## CoGaNbRh (I4̄m2), neutral niobium antisite on the rhodium site (NbRh), 32-site supercell, all Δμ = 0 relative to the elemental phases
DFT (PBEsol) results
formation energy: 1.83 eV

## Rh5Ni2 (I4/mmm), neutral Rh vacancy (site 2 of 3), 35-atom cell, Rh-rich
r2SCAN+rVV10 results
remark: doubtful: it includes the strain energy of another functional's geometry
formation energy: 1.98 eV

## ordered CaSn₀.₇₅Ge₀.₂₅N₂ (R3̄m), neutral calcium vacancy (VCa) (site 1 of 2), 32-site supercell, all Δμ = 0 relative to the elemental phases
MS-B86bl results
remark: doubtful: it includes the strain energy of another functional's geometry
formation energy: 4.83 eV

## Al₅Ni (I4/mcm), neutral nickel vacancy (VNi), in the nickel-rich limit, using a cell of 48 atoms
HSE06 hybrid DFT results
remark: doubtful: it includes the strain energy of another functional's geometry
formation energy: 2.98 eV

## Au₁₂Cu₃Zn (P4/mmm), neutral copper antisite on the gold site (CuAu) (site 5 of 5), 32-site supercell, all Δμ = 0 relative to the elemental phases
r2SCAN meta-GGA results
formation energy: 0.02 eV

## Cu₂Ge₃Sr₃ (Cmcm), neutral strontium vacancy (VSr) (9-fold site), 32-site supercell, all Δμ = 0 relative to the elemental phases
optB88-vdW results
remark: doubtful: it includes the strain energy of another functional's geometry
formation energy: 2.58 eV

## ordered W₀.₇₅Mo₀.₂₅S₁.₂₅Te₀.₇₅ (P3m1), neutral molybdenum antisite on the tungsten site (MoW) (site 2 of 3), 36-site supercell, all Δμ = 0 relative to the elemental phases
MS1 results
remark: doubtful: it includes the strain energy of another functional's geometry
formation energy: -0.32 eV

## CGa₄N₃Zr₈ (P3̄m1), neutral zirconium vacancy (VZr) (site 4 of 4), 48-site supercell, all Δμ = 0 relative to the elemental phases
r2SCAN+D3(BJ) results
formation energy: 3.81 eV

## GaMg₃ (Pmmn), neutral magnesium vacancy (VMg) (site 1 of 2), in the gallium-rich limit, using a cell of 32 atoms
OFR2 results
remark: doubtful: it includes the strain energy of another functional's geometry
formation energy: -0.10 eV

## SbSe₃Te₄Y₈ (R3̄m), neutral yttrium vacancy (VY) (next to 3 Se and 3 Te), 32-site supercell, all Δμ = 0 relative to the elemental phases
DFT (PBEsol) results
formation energy: 1.29 eV

## Cu₄PdY₅ (P4/mmm), neutral palladium antisite on the copper site (PdCu) (site 2 of 2), 40-site supercell, all Δμ = 0 relative to the elemental phases
DFT (PBEsol) results
formation energy: -1.27 eV

## TiMo3Se2Te6 (P3m1), neutral Se vacancy (next to 3 Ti), 36-atom cell, from the pure elements
PET-OMat-S (machine-learned potential) results
remark: doubtful: it includes the strain energy of another functional's geometry
formation energy: 0.89 eV

## hexagonal H₃LaO₃, neutral lanthanum vacancy (VLa), 28-site supercell, all Δμ = 0 relative to the elemental phases
DFT (PBEsol) results
formation energy: 13.84 eV

## ordered CaAuP₀.₅Sb₀.₅ (P3m1), neutral calcium vacancy (VCa) (site 1 of 2), 24-site supercell, all Δμ = 0 relative to the elemental phases
HSE06 hybrid DFT results
remark: doubtful: it includes the strain energy of another functional's geometry
formation energy: 3.29 eV

## Cd₂MgSe₆Zn₃ (P3m1), neutral magnesium antisite on the cadmium site (MgCd) (site 1 of 2), 36-site supercell, all Δμ = 0 relative to the elemental phases
DFT (PBEsol) results
formation energy: -1.36 eV

## CuIn₂Nb (P4/mmm), neutral indium antisite on the niobium site (InNb), 32-site supercell, all Δμ = 0 relative to the elemental phases
r2SCAN meta-GGA results
formation energy: 2.37 eV

## HfPtTe₈Zr₂ (P3m1), neutral zirconium vacancy (VZr) (site 1 of 2), 36-site supercell, all Δμ = 0 relative to the elemental phases
r2SCAN+D3(BJ)+SOC results
remark: doubtful: it includes the strain energy of another functional's geometry
formation energy: 4.93 eV

## MgS₂Sn (Pmmm), neutral interstitial sulfur (Sᵢ), 24-site supercell, all Δμ = 0 relative to the elemental phases
r2SCAN meta-GGA results
formation energy: 1.24 eV

## Ti6Ga2O (Fm-3m), neutral O vacancy, 36-atom cell, from the pure elements
HSE06 hybrid DFT results
remark: doubtful: it includes the strain energy of another functional's geometry
formation energy: 6.11 eV

## Au₂Pt (I4/mmm), neutral interstitial platinum (Ptᵢ), in the gold-rich limit, using a cell of 27 atoms
HSE06 hybrid DFT results
remark: doubtful: it includes the strain energy of another functional's geometry
formation energy: 6.04 eV

## B₂Ga₂O₇Sr (Cmcm), neutral gallium vacancy (VGa), 48-site supercell, all Δμ = 0 relative to the elemental phases
PBEsol+D3(BJ) results
remark: doubtful: it includes the strain energy of another functional's geometry
formation energy: 10.45 eV

## CaGa₂N₄Si (I4̄2m), neutral interstitial nitrogen (Nᵢ), 32-site supercell, all Δμ = 0 relative to the elemental phases
PBEsol+D3(BJ) results
remark: doubtful: it includes the strain energy of another functional's geometry
formation energy: 3.19 eV

## Ir₅PtW₂ (Amm2), neutral platinum vacancy (VPt), 32-site supercell, all Δμ = 0 relative to the elemental phases
HSE06 hybrid DFT results
remark: doubtful: it includes the strain energy of another functional's geometry
formation energy: 2.15 eV

## SSeZr (P3m1), neutral sulfur vacancy (VS) (site 4 of 4), 36-site supercell, all Δμ = 0 relative to the elemental phases
DFT-LDA results
remark: doubtful: it includes the strain energy of another functional's geometry
formation energy: 3.13 eV

## AsHRb₂Zn (P2₁/m), neutral rubidium vacancy (VRb) (17-fold site), 30-site supercell, all Δμ = 0 relative to the elemental phases
SCAN+rVV10 results
remark: doubtful: it includes the strain energy of another functional's geometry
formation energy: 2.37 eV

## TiMo2Ge6 (C222), neutral Ti-on-Ge antisite (next to 5 Ge, 2 Mo and 3 Ti), 36-atom cell, from the pure elements
MACE-MPA-0 (machine-learned potential) results
formation energy: -0.18 eV

## CaIr₂Zr (P4/mmm), neutral calcium vacancy (VCa), 32-site supercell, all Δμ = 0 relative to the elemental phases
r2SCAN+SOC results
formation energy: 3.04 eV

## Na₄NiO₆Te (P1̄), neutral sodium vacancy (VNa) (site 1 of 5), 48-site supercell, all Δμ = 0 relative to the elemental phases
HSE06 hybrid DFT results
remark: doubtful: it includes the strain energy of another functional's geometry
formation energy: 3.82 eV

## cubic ruthenium diselenide, neutral selenium vacancy (VSe), in the selenium-rich limit, using a cell of 24 atoms
r2SCAN meta-GGA results
formation energy: 3.67 eV

## Se₁₀Sn₂TaTi₂ (P3m1), neutral selenium antisite on the tin site (SeSn) (site 2 of 2), 45-site supercell, all Δμ = 0 relative to the elemental phases
r2SCAN+D3(BJ) results
formation energy: 1.74 eV

## Al₆Au₃Co (P3m1), neutral gold vacancy (VAu) (next to 8 Al and 3 Au), 40-site supercell, all Δμ = 0 relative to the elemental phases
MACE-MPA-0 (machine-learned potential) results
formation energy: 1.48 eV

## ordered Zr₀.₅Ti₀.₅Se₁.₅Te₀.₅ (P3m1), neutral tellurium vacancy (VTe), 54-site supercell, all Δμ = 0 relative to the elemental phases
DFT-LDA results
remark: doubtful: it includes the strain energy of another functional's geometry
formation energy: 2.10 eV